Computed values

GFN1-xTB (tight binding) run on monoclinic Pb5SnTe6 [C2/m, monoclinic], +2.25% equibiaxial strain in (100), other strain components zero finished: energy relative to the unstrained cell = 18.42 meV/atom, mean in-plane stress, positive in tension = 4.308 GPa
r2SCAN run on tetragonal TiPtZn [P4/nmm, tetragonal] finished: resistivity times mean free path, ρλ (along c) = 14.59 10⁻¹⁶ Ω m²
r2SCAN run on tetragonal Cs2ZnSiTe4 [I-42m, tetragonal] finished: hole mass (harmonic mean over directions) = 0.591 m_e
r2SCAN run on WMoRuNi [Pmmm] finished: lattice constant a = 3.798 Å, lattice constant b = 3.805 Å, lattice constant c = 3.820 Å, density = 13.22 g/cm³, mean distance to the nearest neighbour = 2.688 Å
PET-OMat-S (machine-learned potential) run on tetragonal TaPd6In [P4/mmm, tetragonal] finished: lowest optical phonon at the zone centre (negative if imaginary) = 91.03 cm⁻¹
LDA run on Na2Cu2ZrTe4 [C2/m] finished: density of states within about 0.2 eV of the Fermi level = 0.145 states/eV per atom
HSE06 run on LuTaN2O [Pmc21] finished: density = 10.73 g/cm³, mean distance to the nearest neighbour = 2.019 Å, lattice constant a = 3.912 Å, lattice constant b = 5.554 Å, lattice constant c = 5.698 Å, mean distance from the Lu site to its 6 nearest neighbours = 2.399 Å
TPSS run on rhombohedral Rb2AuCl [R-3m, rhombohedral] finished: electron effective mass = 0.48 m_e
PET-OMat-S (machine-learned potential) run on chalcopyrite AgInS2, -4.5% equibiaxial strain in (001) finished: energy relative to the unstrained cell = 14.63 meV/atom, mean in-plane stress, positive in tension = -2.103 GPa
PBEsol run on trigonal ZnAsSe [P-3m1, trigonal] finished: formation energy = -0.3 eV/atom
PBEsol run on Y6C2NO3 [C2/m], at 6 GPa finished: volume = 14 Å³/atom
MS0 run on Sr2PbSe3 [P-3m1] finished: formation energy = -1.6 eV/atom